* Cu15 Te8 [#156]: r2SCAN+rVV10 theoretical density 7.65 g cm⁻³, energy relative to the most stable decomposition products 17 meV per atom, crystal binding energy relative to isolated atoms 3.62 eV per atom, density of states at the Fermi level 0.20 per eV per atom
* F1 Ga1 O1 [#31]: derived from HSE06, and from the study of self-trapping (r2SCAN, with the carrier's self-interaction removed), with any spin-orbit correction theoretical E_g (incl. any SOC shift) − STH level depth 1.89 eV
* Li2 O3 Si1 [#36]: r2SCAN+rVV10 bulk modulus B_0 86 GPa
* Be2 Se3 Zn1 [#9]: HSE06 theoretical minimum direct energy gap 3.81 eV, bandgap calculated with spin–orbit coupling (SOC) 3.37 eV
* Ba3 Pt8 Tl1 [#160]: PBEsol theoretical density 15.09 g cm⁻³, energy relative to the most stable decomposition products -13 meV per atom, density of states at the Fermi level 0.30 per eV per atom
* Ca2 Ir1 K2 O6 [#12]: r2SCAN theoretical density 4.24 g cm⁻³, energy relative to the most stable decomposition products 7 meV per atom, crystal binding energy relative to isolated atoms 4.72 eV per atom
* CeRhGa [Pnma], (001) surface: r2SCAN specific surface energy 1.36 J/m²
* (100) Co2 Ga2 Hf4 In3 surface [#10]: r2SCAN specific surface energy 1.25 J/m²
* As1 C2 Sc4 [#63]: r2SCAN theoretical density 4.10 g cm⁻³, energy relative to the most stable decomposition products -32 meV per atom, crystal binding energy relative to isolated atoms 5.83 eV per atom, density of states at the Fermi level 0.17 per eV per atom
* chalcopyrite CuAlSe2 [I-42d]: r2SCAN+rVV10 degree of elongation of the equilibrium particle shape 1.23, degree of flatness of the equilibrium particle shape 1, area fraction of the dominant facet family in the Wulff shape 39 %, area-averaged γ of the equilibrium crystal shape (ECS) 0.64 J/m², 5 nm particle formation energy -0.627 eV per atom, sphericity of the equilibrium crystal shape 0.924
* O3 Sc1 Y1 [#62]: HSE06 theoretical minimum direct energy gap 6.33 eV
* rock-salt ZrC [#225]: r2SCAN+rVV10 heat of formation -1.03 eV per atom [experimental value: formation enthalpy = -196.65 kJ/mol (298 K)]
* As1 I1 O5 [#9]: r2SCAN r2SCAN electronic dielectric constant 4.03
* ordered Mg0.5Hg0.5O [#166]: r2SCAN+rVV10 magnetic moment 0.00 μ_B/atom
* C1 Ge7 O32 Sr16 [#1], spin polarisation off: r2SCANh theoretical band gap 4.25 eV
* (110) Al1 Ga1 Se3 surface [#9]: r2SCAN specific surface energy 0.45 J/m²
* (010) Cd1 Cs2 Te2 surface [#72]: r2SCAN+rVV10 specific surface energy 0.17 J/m²
* CaCu2Si2 [I4/mmm], (112) surface: the study of adsorption in BEEF-vdW (on RPBE's structures) σ(E_ads) of COOH from the BEEF-vdW ensemble 0.22 eV, BEEF-vdW ensemble uncertainty in the adsorption energy difference between COOH and HCOO 0.11 eV, σ(E_ads) of HCOO from the BEEF-vdW ensemble 0.29 eV
* (11-20) Al1 Co2 surface [#164]: r2SCAN work function 4.90 eV
* Bi1 Lu12 O28 Sb3 [#12], start: r²SCAN: GW (G₀W₀@r2SCAN) theoretical band gap 4.21 eV
* VWSe4 [Pmmn]: r2SCAN+rVV10 site magnetic moment (max.) 0.81 μB, volume magnetization μ_0M 0.00 T, lowest energy among non-FM spin configurations, referenced to FM -20 meV per magnetic atom
* Ge1 Hf1 Rh1 [#62]: r2SCAN heat of formation -0.95 eV per atom
* N2 Pb1 Sr2 [#135]: r2SCAN elastic shear modulus 41 GPa, Young's modulus 101 GPa
* (010) wurtz-kesterite Li2ZnSnSe4 surface: r2SCAN+rVV10 ionization potential (IP) 6.20 eV
* Cu1 N2 Zr4 [#63], B interstitial defect (B_i): r2SCAN interstitial boron binding energy -0.95 eV, partial atomic volume of a single added B atom 8.5 Å³, net cell magnetic moment change ΔM for one added B atom 0.00 μB
* Hf1 Li1 Ni4 [#216]: r2SCAN+rVV10 theoretical density 9.42 g cm⁻³, energy relative to the most stable decomposition products 29 meV per atom, crystal binding energy relative to isolated atoms 4.97 eV per atom, density of states at the Fermi level 0.80 per eV per atom
* Fe1 O11 Pb1 V5 [#36]: r2SCAN+U (remark: the magnetic order is undecided) site magnetic moment (max.) 3.55 μB, volume magnetization μ_0M 0.18 T, lowest energy among non-FM spin configurations, referenced to FM -13 meV per magnetic atom
* O8 Sn1 Ti3 [#71]: r2SCAN+U elastic shear modulus 112 GPa, Young's modulus 287 GPa
* Cd2 Mg1 S1 Se2 [#36]: r2SCAN+rVV10 heat of formation -1.01 eV per atom
* Rh3 Sm1 [#221]: r2SCAN theoretical density 11.42 g cm⁻³, energy relative to the most stable decomposition products 146 meV per atom, density of states at the Fermi level 0.84 per eV per atom
* Al2 Hf3 Pd3 [#193]: r2SCAN elastic shear modulus 64 GPa, Young's modulus 169 GPa
* LiAuGa [P63/mmc]: r2SCAN magnetic moment 0.00 μ_B/atom